* ordered Cd0.375Hg0.625O in No. 1: N12 (remark: doubtful: it includes the strain energy of another functional's geometry) mixing energy relative to HgO and CdO in the Pnma structure 12.08 meV per atom